DFT results

AlH(CH3)* → AlH* + CH3* step on the Al-terminated (110) facet of γ-TiAl
functional: RPBE//rev-vdW-DF2
remark: this method puts whole depositions too far uphill
ΔrE for separately adsorbed species: 0.42 eV

unsupported (001) nanosheet comprising 8 cationic layers of orthorhombic Pca21-HfO2, polar axis c, with 2 H2O taken up on each face and 1 × (H⁺ taken off on the positive face and H⁺ added on the negative face) per 26 Å² cell
functional: r²SCAN+rVV10
remark: not checked against measurements
effective coordination number in cation layer 1, counted from the positively polarized surface: 6.8
effective coordination number in cation layer 2, counted from the positively polarized surface: 6.8
effective coordination number in cation layer 3, counted from the positively polarized surface: 6.8
effective coordination number in cation layer 4, counted from the positively polarized surface: 6.8
effective coordination number in cation layer 5, counted from the positively polarized surface: 6.8
effective coordination number in cation layer 6, counted from the positively polarized surface: 6.8

amorphous InGaZnO4 (cooled at 270 K/ps), O atom (bonded to 3 In and 1 Ga at 1.91 to 2.27 Å), defect-free, quenched sample 6
functional: r2SCAN meta-GGA
remark: such values missed their lab check; a learned potential made the glass; the sign means little, as η is near 1
oxygen-17 quadrupolar coupling C_Q: -2.69 MHz
quadrupole asymmetry parameter η: 0.90

gas-phase ion-pair formation e⁻ + GaCl3(NHMe2) → GaCl2(NHMe2)⁺ + Cl⁻ + e⁻
functional: r²SCAN-D4//ωB97X-D3(BJ)
remark: not checked against measurements
thermodynamic threshold energy at 0 K: 7.37 eV

PhSH adsorbed on bare monoclinic WO3(001), coverage 0.92 per nm², intact
functional: r²SCAN+rVV10
net charge of the adsorbed species by Bader partitioning: 0.16 e
shift in the local vacuum level above the surface upon adsorption: -0.75 eV

Ge-H oxidation of the Ge model cluster GeH2(GeH3)-H by HO2⁻(aq), 3 further explicit waters, etchant at 1 mol/L, one-step oxidation
functional: ωB97M-V/C-PCM//B3LYP-D4
remark: this method missed its lab check
G_rel of the reactant complex (RC) at 25 °C, with the infinitely separated reactants set to zero: 29.4 kJ mol⁻¹
G(product complex) − G(separated reactants) at 25 °C: -333.8 kJ mol⁻¹

the gas-phase dissociation SiS2 → SiS + S
functional: ωB97M-V//ωB97X-D3(BJ)
remark: not checked against measurements
0 K bond dissociation energy: 3.39 eV

pristine NiSi(010) in the Pnma setting with b as the smallest lattice parameter, O atom (in C3NiO3; bonded to C; one of 3 alike) of reacted Ni(CO)4 (split into C3NiO3 (on Ni and Si) and CO (on Ni)), coverage 0.89 per nm²
functional: r²SCAN+rVV10
remark: the thin slab distorts; the surface is metastable, as it has a lower form; other products may be lower
r(O-C): 1.14 Å
z coordinate relative to the highest non-hydrogen atom of the slab without adsorbate: 3.3 Å

amorphous mixed oxide of indium, gallium and zinc in the atomic proportions 2:2:1, Ga atom (bonded to 5 O at 1.84 to 2.24 Å), defect-free, quenched sample 1
functional: HSE06 on r²SCAN geometries
remark: such values missed their lab check; a learned potential made the glass
nuclear quadrupole coupling constant C_Q of ⁷¹Ga: -18.8 MHz

clean Cu(111) single-crystal surface, ordered monolayer of the carboxylic acid C13H26O2 (R-COOH → RCOO* + ½ H2, R = dodecyl), 4.55 molecules per nm², 1 per cell
functional: optB88-vdW on rev-vdW-DF2 geometries
remark: this kind of calculation missed its lab check; such changes were mostly too negative; noisy by about 0.05 eV
Φ_coated − Φ_uncoated: -0.98 eV

Ru(0001)-(2×2) with 0.25 ML of O in hcp sites, C atom (in C8H13Pt; bonded to 3 H and C) of the adsorbed product of the step Pt(MeCp)Me3 → Pt(MeCp)Me2* + Me*, coverage 0.99 per nm²
functional: RPBE ΔSCF on r²SCAN+rVV10 geometries
remark: not checked against measurements; the product may have lower forms; the hole is probably overscreened in this small cell; a charge-transfer final state, so the main line may lie higher
core-level C 1s binding-energy shift (relative to C bonded to 3 H and C in gaseous Pt(MeCp)Me3, after adding the adsorbate-free surface's work function): 0.09 eV

uncovered (111) face of iridium, surface Ir atom (bonded to H and 9 Ir, and to 2 B of the adsorbate; 0.2 Å above the adsorbate-free surface's top heavy atom) beside reacted B2H6 (split into B2H3 (on Ir) and 3 × H (on Ir)), coverage 0.98 per nm²
functional: RPBE ΔSCF on r²SCAN+rVV10 geometries
remark: its lab check passed, but had no case like this; other products may be lower
Ir 4f7/2 binding energy (referenced to the Fermi level, calibrated to one measured line): 60.79 eV
Ir 4f7/2 BE shift from the substrate signal: -0.01 eV

gas-phase dissociative ionization e⁻ + C3F8 → i-C3F7 + F⁺ + 2 e⁻, parent molecule: octafluoropropane
functional: ωB97M-V//ωB97X-D3(BJ)
thermodynamic threshold energy at 0 K: 22.43 eV

4H-SiC, Si_C-C_Si complex, 4H polytype, charge 0, Cs symmetry, atom: the defect's C, with 3 C and 1 Si as neighbours
functional: r2SCAN meta-GGA
highest single-atom vibrational wavenumber with all other atoms frozen: 872 1/cm
middle principal Einstein frequency of the atom with the rest of the lattice held fixed: 650 1/cm
single-atom vibrational frequency in the softest direction with all other atoms frozen: 636 1/cm

trimethylgallium, Ga(CH3)3, on bare Co(0001), coverage 1.19 per nm², intact
functional: r²SCAN+rVV10
remark: at best metastable, as a reacted form is lower in r2SCAN+rVV10
surface deformation energy: 0.14 eV
adsorbate deformation energy: 0.76 eV
interaction energy (E_int) of the distorted fragments, adsorbate and surface: -2.12 eV
adsorption energy contribution from nonlocal vdW correlation: -0.55 eV

cleavage of the RhF–NH2 bond in gas-phase RhF(NH2)
functional: r²SCAN-D4//ωB97X-D3(BJ)
remark: not checked against measurements; a ground state's spin is unsure; an electronic state is unsure
0 K bond dissociation energy: 2.96 eV

the gas-phase reaction RuO4 + SiF(OH)(OSiH3)2 → RuO3(OSiF(OSiH3)2)(OH), second reactant: a molecular model of a silanol beside a fluoride; surface modeled: silica
functional: transition-state theory with Eckart tunneling on PBE0-D3(BJ)//ωB97X-D3(BJ)
remark: not checked against measurements
common logarithm of the high-pressure limiting rate coefficient in cm³ molecule⁻¹ s⁻¹ at 100 °C: -30.9
common logarithm of the high-pressure limiting rate coefficient in cm³ molecule⁻¹ s⁻¹ at 200 °C: -27.7
common logarithm of the high-pressure limiting rate coefficient in cm³ molecule⁻¹ s⁻¹ at 300 °C: -25.6
common logarithm of the high-pressure limiting rate coefficient in cm³ molecule⁻¹ s⁻¹ at 400 °C: -24.1

O vacancy in a stack of amorphous SiO2 sandwiched between Ru(0001) electrodes, with an excess of 1.1 O per nm², 1.8 Å from the electrode's outer plane at interface 2, at a site bonded to 2 Ru + 1 Si, 10.5×10¹³ per cm²
functional: HSE06 hybrid DFT
remark: one site in one model; run without spin
Bader electrons gained by the electrode from the defect: 0.54

pristine RuAl(110), surface Ru atom (bonded to 6 Al and 4 Ru, and to Cl of the adsorbate; 0.1 Å above the adsorbate-free surface's top heavy atom; one of 2 alike) beside intact adsorbed BCl3, coverage 1.00 per nm²
functional: r²SCAN ΔSCF on r²SCAN+rVV10 geometries
remark: its lab check passed, but had no case like this; at best metastable, as a reacted form is lower
Ru 3d5/2 BE shift from the substrate signal: 0.01 eV
initial-state component of the Ru 3d5/2 binding energy shift with respect to the substrate line: 0.11 eV
final-state contribution to the Ru 3d5/2 core-level shift relative to the substrate peak: -0.10 eV

In-Ga-O in the amorphous phase (In:Ga at. ratio 3:1), In atom (bonded to 5 O; 3.48 Å from the defect) at an O vacancy holding one H (charge -1; as H on metal; the missing O was bonded to 2 In and 2 Ga; nearest metals Ga at 2.0 Å, In at 2.2 Å, In at 2.4 Å, Ga at 2.5 Å and Ga at 3.3 Å)
functional: r2SCAN meta-GGA
remark: such values missed their lab check, which had only other elements; a learned potential made the glass; it may ionize in a larger cell; metals trap two of the electrons, and in HSE06 such forms are almost never as stable as charge +1; includes a lasting rearrangement of the glass
¹¹⁵In NMR quadrupolar coupling parameter C_Q: -237 MHz
quadrupole asymmetry parameter η: 0.71

an antiparallel bilayer of ZrSe2 in AbC AcB stacking, at -2% biaxial strain, sites lettered from the bottom, anions in capitals
functional: DFT-LDA
remark: not checked against measurements; rough, as the gap is nearly or fully closed
vdW gap d_vdW (atomic plane to atomic plane): 2.910 Å
electrostatic potential offset between vacuum plateaus (top minus bottom): 31.5 mV
interlayer shear frequency ωS in the rigid-layer model: 13.1 1/cm
out-of-plane rigid-layer mode frequency: 35.5 1/cm
ΔV (electrostatic potential averaged over atomic sites, top layer − bottom layer): 2.8 mV

HF adsorbed on hydroxylated monoclinic ZrO2(-111), with 4.5 bridging OH per nm², coverage 0.75 per nm², intact
functional: HSE06-D3//r²SCAN+rVV10
remark: not checked against measurements; at best metastable, as a reacted form is lower in r2SCAN+rVV10
ΔE_ads (negative means binding): -0.84 eV

H3O⁺-assisted hydrolytic Si–C bond rupture in aqueous medium (SiF3-CH2SiH3 cluster for SiC or SiCO), 3 further explicit waters, etchant at 1 mol/L, associative path
functional: ωB97M-V/C-PCM//B3LYP-D4
remark: this method missed its lab check; in ωB97M-V/SMD it lies below a neighboring minimum, so is no barrier from that side; the vibrations don't confirm a saddle; probably too high, as the hydronium must stay beside the bond
Gibbs free energy change at 25 °C from the separated reactants to transition state 1 (Si-O bond-forming step): 77.1 kJ mol⁻¹

a free-standing (-111) film of 5 cation layers cut from monoclinic (P21/c) Hf0.5Zr0.5O2, Hf and Zr in alternate planes, with 2 H2O taken up on each face per 44 Å² cell
functional: r²SCAN on r²SCAN+rVV10 geometries
remark: the same calculation in r2SCAN+rVV10 missed its lab check
E_surf (mean of both faces, relative to the crystal and free H2O at 0 K): 0.2 J/m²
ΔE_ads per H2O vs. the bare slab (exothermic if negative): -1.351 eV